{"formula": "a Si dangling bond (backed by two Si and one O) with added Cl near the interface of SiO2 on Si(001)", "case": "1.3 Å into the Si from interface 1", "xc": "r²SCAN", "remark": "one site in one model; the site was built around H, so may be tight; a lower structure may be missing; not checked against measurements", "E_b(Cl) at constant q = 0 (vs. free Cl atom, E_b > 0 means bound) [eV]": 4.40, "energy required to remove Cl as a free atom with E_F at the top of the Si valence band [eV]": 4.40, "energy gained on binding a free chlorine atom when the Fermi level lies at silicon mid-gap [eV]": 4.40, "energy gained on binding a free chlorine atom when the Fermi level lies at the conduction band minimum of silicon [eV]": 4.40}
{"formula": "diamond cubic elemental silicon", "case": "(Ni_i–B_Si) defect complex, charge 0, spin 1/2, about Cs symmetry, nucleus: Si with 4 Si at 2.36 to 2.44 Å and 1 Ni at 2.44 Å, 2.44 Å from the atom with the most spin, mean of 2 alike", "xc": "HSE06", "remark": "the isotropic part lacks core polarization", "Si-29 contact hyperfine constant [MHz]": -7.50, "²⁹Si anisotropic hyperfine parameter b (with A∥ = a + 2b) [MHz]": -3.37}
{"formula": "amorphous InGaZnO_x (In/Ga/Zn molar ratio 3/1/2)", "case": "O atom (bonded to 3 In and 1 Ga; 3.32 Å from the defect) at interstitial H (charge +1; as a hydroxyl; nearest metals Zn at 2.5 Å, In at 2.5 Å, In at 2.8 Å, In at 2.9 Å and Ga at 2.9 Å)", "xc": "r²SCAN", "remark": "such values missed their lab check; a learned potential made the glass", "nuclear quadrupole coupling constant C_Q of ¹⁷O [MHz]": 3.30, "η (EFG)": 0.73}
{"formula": "thermal ALD of Mo on Mo(111) from MoO2(acac)2, then Si2H6", "case": "doses: 10 Pa for 2 s then 100 Pa for 10 s, with 5 s purges, acac: acetylacetonate", "xc": "a mean-field microkinetic model on RPBE//rev-vdW-DF2 (worse than guessing on published processes)", "remark": "this model missed its lab check; the precursor already loosens a ligand as it lands; the model has no sink for the precursor's carbon, so any that stays limits growth; no growth of Mo, with solid MoSi2 favoured; that may be false, as this functional puts deposition too far uphill; not yet steady", "net growth per cycle (GPC) of Mo at 300 °C [atoms/nm²]": 0.010}
{"formula": "Ru(10-10) with a terrace O density of 9.8 per nm²", "case": "etch step *RuO + *O → RuO2(g) (the Ru is an adatom, and takes O from the terrace), 0.92 nm² surface cell", "xc": "RPBE//r2SCAN+rVV10", "remark": "not checked against measurements; another form of the site takes a further ligand with no barrier; its electronic state is in doubt; r2SCAN+rVV10's magnetism here may be an artefact", "activation barrier [eV]": 0.22, "backward barrier from the adsorbed product state [eV]": 0.44}
{"formula": "divanadium nitride (V2N)", "sg": "P-31m, No. 162", "case": "bound B–vacancy pair, with the vacancy on the N site,, lowest-energy N site, B with 6 V neighbours, incl. vacancy formation energy, μ(B) from α-B (rhombohedral), μ(N) from elemental N", "xc": "r2SCAN+rVV10 on rescaled r2SCAN geometries", "remark": "not checked against measurements", "energy of solution ΔE_sol (ZPE not included) [eV]": 2.34}
{"formula": "a single Ti adatom on Nb(100)", "xc": "r2SCAN+rVV10", "remark": "functionals disagree on its spin", "shortest interatomic distance to Nb at the equilibrium adsorption site (lowest in energy) [Å]": 2.67, "vertical adatom height in the most favourable adsorption site, referenced to the clean surface's outermost atom [Å]": 1.63, "net Bader charge at the lowest-energy adsorption site [e]": 0.26, "adatom spin moment magnitude (Hirshfeld) at the preferred adsorption site [Bohr magnetons]": 1.23}
{"formula": "adsorbate-free Rh(111) surface", "case": "ordered monolayer of the thiol C6H5F9S (R-SH → RS* + ½ H2, R = 1H,1H,2H,2H-perfluorohexyl), grafting density 3.22 molecules/nm², 2 per simulation cell", "xc": "rev-vdW-DF2", "remark": "this kind of calculation missed its lab check; such changes were mostly too negative", "work function change upon coating [eV]": -0.15}
{"formula": "isolated slab with 5 metal-atom layers built from bulk P42/nmc Hf0.5Zr0.5O2 in the (101) orientation", "case": "indices based on a 3.6 × 3.6 × 5.2 Å unit cell, layered Hf/Zr ordering, 5 adsorbed H2O per face, 45 Å² surface cell", "xc": "one-shot HSE06 on r2SCAN+rVV10 orbitals and geometries", "remark": "the same calculation in r2SCAN+rVV10 missed its lab check; it may have no barrier to the lower form; only metastable", "surface energy (mean of both faces, relative to the crystal and free H2O at 0 K) [J/m²]": -0.38}
{"formula": "the reaction CH3CC* → CH2CC* + H* on Al/Cu-terminated θ-CuAl2(101)", "xc": "harmonic transition-state theory on r2SCAN+rVV10//rev-vdW-DF2", "remark": "the same calculation in rev-vdW-DF2 missed its lab check on barriers", "200 °C forward rate constant, log10(k/s⁻¹)": 1.0, "300 °C forward rate constant, log10(k/s⁻¹)": 3.0, "400 °C forward rate constant, log10(k/s⁻¹)": 4.4, "lg(k_rev/s⁻¹) at 300 °C, site-normalised, unit coverages": 3.8}
{"formula": "β-Ga2O3", "sg": "C2/m", "case": "Ta on Ga's site, charge +1, spin 1/2, on the Ga site with 6 O at a mean 2.00 Å, about Cs symmetry, nucleus: Ga with 4 O at 1.83 to 1.85 Å, 3.34 Å from the atom with the most spin, mean of 2 alike", "xc": "HSE06", "remark": "sensitive to the k-mesh", "⁶⁹Ga quadrupolar coupling constant C_Q [MHz]": 16.5, "quadrupole asymmetry parameter": 0.26, "Voronoi atomic spin population ρ [electrons]": 0.005, "PAW-sphere s spin population of the atom [electrons]": 0.003, "integrated p spin density inside the atomic PAW sphere [electrons]": 0.002, "d contribution to the site's PAW-sphere spin magnetisation [electrons]": 0.001}
{"formula": "breaking of the Ga-N bond in a cluster model of GaN, GaF2(H2O)-NHGa(OH)2(H2O), on reaction with H3PO4 in the aqueous phase", "case": "1 M etchant, 3 more waters treated explicitly, bond from the metal to the incoming group forms first", "xc": "ωB97M-V/SMD//B3LYP-D4", "remark": "this method missed its lab check; the metal has fewer neighbors than in many solids, so may react far more easily than its film; the metal may hold too few waters; ωB97M-V's barriers on metals are below measured ones; forms with a further bridge, which can be much lower, were left out", "gas-phase electronic contribution to ΔG‡ at 25 °C [kJ/mol]": 62.4, "implicit solvation contribution to the free energy barrier at 25 °C [kJ/mol]": 11.4, "zero-point correction to the Gibbs free energy barrier at 25 °C [kJ/mol]": -3.8, "thermal contribution to the activation enthalpy (excluding zero-point energy) at 25 °C [kJ/mol]": -1.6, "entropy term (-TΔS) of the free energy barrier at 25 °C [kJ/mol]": 1.9}
{"formula": "tausonite (strontium titanium oxide)", "case": "point defect Cd_Sr", "xc": "HSE06", "remark": "the carriers may be the host's own; a charge may not be stable; the host's gap is unsure", "charge-state transition level (2+/0) referenced to the VBM [eV]": 0.77, "charge-state transition level (2+/0) under the CBM [eV]": 2.56}
{"formula": "m-zirconium oxide", "case": "(F_O–F_O) defect complex, charge +1, spin 1/2, on the O site with 3 Zr at a mean 2.09 Å and the O site with 3 Zr at a mean 2.09 Å, about C1 symmetry, nucleus: Zr with 5 O at 2.11 to 2.20 Å and 2 F at 2.21 Å, with the most spin", "xc": "DD-PBE0 on HSE06 geometries", "remark": "hardly checked against measurements for such a metal; much of the isotropic part may be the PAW potential's error; the isotropic part is numerically unsure by about 3 MHz; the orbital term is left out, and may be large; the isotropic part lacks core polarization", "isotropic hyperfine parameter a for zirconium-91 [MHz]": 94.5}
{"formula": "bare La2O3(0001) in its hexagonal phase", "case": "band of the C-H stretch of CH3 bonded to N (the 3rd highest in wavenumber of 3 such; one mode per cell) at the reacting site after the step SiMe3(NMe2) → SiMe3* + NMe2*, cell area 1.2 nm²", "xc": "GGA-PBEsol", "remark": "not checked against measurements; the product may have lower forms", "infrared intensity per cell for polarization perpendicular to the surface [km/mol]": 4.8}
{"formula": "Al adatom on freestanding monolayer 1T-SnS2", "xc": "HSE06", "remark": "depends on the cell's size; the adatom has sunk in, nearly as a split interstitial; the same atoms are lower as another defect; not checked against measurements", "binding energy of the free neutral atom to the sheet (positive if bound) [eV]": 3.26}
{"formula": "the reaction AlH2F* → AlH2* + F* on Al-terminated D023-ZrAl3(110)", "xc": "harmonic transition-state theory on RPBE//rev-vdW-DF2", "200 °C forward rate constant, log10(k/s⁻¹)": 8.2, "300 °C forward rate constant, log10(k/s⁻¹)": 9.0, "400 °C forward rate constant, log10(k/s⁻¹)": 9.6, "lg(k_rev/s⁻¹) at 300 °C, site-normalised, unit coverages": 10.6, "log10 of the reactive sticking probability at 300 °C": 0.0}
{"formula": "isolated slab with 8 metal-atom layers built from bulk P42/nmc HfO2 in the (100) orientation", "case": "clean (2×1) slab, indexed to a 3.6 Å × 3.6 Å × 5.2 Å cell", "xc": "r2SCAN+rVV10", "remark": "not checked against measurements; it may have no barrier to the lower form; only metastable", "ECN of cation layer 7 from the higher-vacuum-level face": 6.3, "ECN of cation layer 8 from the higher-vacuum-level face": 5.6}
{"formula": "amorphous In-Ga oxide (In:Ga = 1:5)", "case": "Ga atom (bonded to 5 O; 3.67 Å from the defect) at an O vacancy (charge 0; the missing O was bonded to 3 Ga; nearest metals Ga at 1.5 Å, Ga at 2.0 Å, Ga at 2.1 Å, In at 3.5 Å and Ga at 3.7 Å)", "xc": "LAK on r2SCAN geometries", "remark": "such values missed their lab check; a learned potential made the glass", "⁷¹Ga QCC (C_Q) [MHz]": 15.7}
{"formula": "SiO2(101) (α-cristobalite, 4.9 F nm⁻²)", "case": "surface Si atom (bonded to F and 3 O, and to N of the adsorbate; 1.2 Å below the adsorbate-free surface's top heavy atom) beside intact adsorbed SiMe2(NMe2)2, coverage 0.61 × 10¹⁴ cm⁻²", "xc": "HSE06 ΔSCF on r2SCAN+rVV10 geometries", "remark": "its lab check passed, but had no case like this", "Si 2p3/2 binding energy (referenced to the vacuum level of the adsorbate-free surface, calibrated to one measured line) [eV]": 109.52, "Si 2p3/2 CLS relative to the substrate component [eV]": -0.33}
{"formula": "bare W(110) slab", "case": "F atom (in CF; bonded to C) of reacted CF2 (split into CF (on W) and F (on W)), coverage 0.88 × 10¹⁴ cm⁻²", "xc": "r2SCAN+rVV10", "remark": "other products may be lower", "bond length d(F-C) [Å]": 1.36, "vertical distance above the highest heavy atom of the adsorbate-free surface [Å]": 2.6}
{"formula": "wurtzite beryllia", "sg": "P6_3mc, No. 186", "case": "(H_i–Li_Be) defect complex, charge 0, atom: Li with 1 H at 1.68 Å, 4 O at 1.73 to 1.87 Å and 3 Be at 2.16 to 2.19 Å, part of the defect", "xc": "r²SCAN", "Li Bader charge q (ground state) [e]": 0.79}
{"formula": "SH- and H-passivated Ge(100)-2×1 (one of each per dimer, SH lining one side of the row and H the other)", "case": "F atom (in F5W; bonded to W; F-W 1.89 Å) of the adsorbed product of the step S-H* + WF6 → S-WF5* + HF, coverage 0.78 × 10¹⁴ cm⁻²", "xc": "PBEsol ΔSCF on r2SCAN+rVV10 geometries", "remark": "not checked against measurements; the product may have lower forms; less sure, as electrons probably drifted into a level that the hole pulls down", "ΔBE(F 1s) vs. F bonded to W in WF6(g) [eV]": -3.93}
{"formula": "titanium disilicide (TiSi2)", "sg": "Fddd, No. 70", "case": "random substitution of silicon by tin, 18% of Si sites, equivalent to 11.9 per 100 total lattice sites", "xc": "r2SCAN on PBEsol geometries", "density of states at the Fermi level [states/(eV atom)]": 0.36}